DFT (r2SCAN) gives Mo10B5C (#3) (short dopant–dopant distance) a d_min(C–C) of 3.566 angstrom.